DFT results

Q: What does transition-state theory on HSE06-D3(BJ)//r2SCAN+rVV10 with a CCSD(T) cluster correction give for the etch step (*O)2SiF2 + CH3F(g) → (*O)SiF3 + *OCH3 (CH3F breaking the Si-O back bond) on a-SiO2 with 4.1 F atoms/nm² (at the Si atom initially bonded to two F (1.56, 1.58 Å) and two O (1.60, 1.61 Å), 1.61 Å bond cleaved, 1.45 nm² surface cell) (remark: r2SCAN+rVV10 missed its lab check on barriers; one patch of a glass that a learned potential made; one site of one small amorphous model; the surface is metastable, as it has a lower form)?
A: The log10 of the rate of crossing the barrier in s⁻¹ (from the gas at 1 Torr, per free site, 25 °C) is -38.6, the log10 of the rate of crossing the barrier in s⁻¹ (from the gas at 1 Torr, per free site, 250 °C) is -21.2, the log10 of the rate of crossing the barrier in s⁻¹ (from the gas at 1 Torr, per free site, 600 °C) is -11.7, the log10 of the rate constant of crossing the barrier in s⁻¹ (from the adsorbed state, 25 °C) is -33.4, the log10 of the rate constant of crossing the barrier in s⁻¹ (from the adsorbed state, 250 °C) is -14.4 and the log10 of the rate constant of crossing the barrier in s⁻¹ (from the adsorbed state, 600 °C) is -4.3.

Q: What does transition-state theory on HSE06-D3(BJ)//r2SCAN+rVV10 with a ωB97M-V cluster correction give for the reaction O-H* + SiH2Cl2 → O-SiH2Cl* + HCl (first ligand exchange) on Si(100)-2×1 saturated with coadsorbed OH and H (one pair per dimer, all OH on one side of the row) (cell area 1.18 nm²) (remark: r2SCAN+rVV10 missed its lab check on barriers)?
A: The log10 of the rate of crossing the barrier in s⁻¹ (from the gas at 1 Torr, per free site, 100 °C) is 0.1, the log10 of the rate of crossing the barrier in s⁻¹ (from the gas at 1 Torr, per free site, 200 °C) is 0.2, the log10 of the rate of crossing the barrier in s⁻¹ (from the gas at 1 Torr, per free site, 300 °C) is 0.2, the log10 of the rate of crossing the barrier in s⁻¹ (from the gas at 1 Torr, per free site, 400 °C) is 0.2, the log10 of the rate constant of crossing the barrier in s⁻¹ (from the adsorbed state, 100 °C) is 5.1 and the log10 of the rate constant of crossing the barrier in s⁻¹ (from the adsorbed state, 200 °C) is 6.5.